Simulation summary

compound, space group, theory, refractive index anisotropy (Δn), refractive index, observed
Y4Al2O9, "P21/c, No. 14", "r2SCAN0, of the electrons alone, at long wavelengths", 0.027, 1.779, "Y4Al2O9 (phase not stated): refractive index 1.76 (sputtered film, visible range)"